First-principles data

elementary step N2H4* → NH2NH* + H* on O-covered Mo(110) with 10.7 preadsorbed O atoms per nm², 1.12 nm² cell by optB88-vdW//rev-vdW-DF2 (remark: the same calculation in rev-vdW-DF2 missed its lab check on clean surfaces' barriers; the layer has a lower arrangement that the search missed; the barrier may be too high, as the path starts above the reactants' lowest state; any barrier to entering the layer is left out) => energy of the transition state relative to the gas-phase reactant -0.85 eV
reaction Ir(C2H4)2(acac)* → Ir(CH3C(O)CC(CH3)O)(C2H4)2* + H* on Ir(111), acac: acetylacetonate by RPBE//rev-vdW-DF2 (remark: it probably has a faster way to split) => energy of the transition state relative to the gas-phase reactant 0.94 eV
reaction Ru(EtCp)2* → Ru(cyclo[C(CHCH3)CHCHCHCH])(EtCp)* + H* on Ru(0001) precovered with 5.0 H per nm², 1.59 nm² cell by RPBE//rev-vdW-DF2 (remark: the search may have missed a lower arrangement of the layer; any barrier to entering the layer is left out) => energy of the transition state relative to the gas-phase reactant 1.41 eV
the reaction Rh(acac)3* → Rh(CH3C(O)CHC(CH2)O)(acac)2* + H* on Rh(111) precovered with 0.6 acac per nm², 1.57 nm² cell, acac: acetylacetonate by rev-vdW-DF2 (remark: this method missed its lab check on clean surfaces' barriers; any barrier to entering the layer is left out) => energy of the transition state relative to the gas-phase reactant -2.12 eV
formation of SiBr3* and CH3* from SiBr3CH3* on (10-11)-oriented hexagonal MoSi2 with a terminating Si layer by RPBE//rev-vdW-DF2 => energy of the transition state relative to the gas-phase reactant 2.00 eV
the reaction I2* → 2 I* on Al-terminated θ-CuAl2(001) by optB88-vdW//rev-vdW-DF2 (remark: the same calculation in rev-vdW-DF2 missed its lab check; the path may rise further; only an estimate, as no saddle converged; a reactant or product has no intact minimum) => energy of the transition state relative to the gas-phase reactant -1.72 eV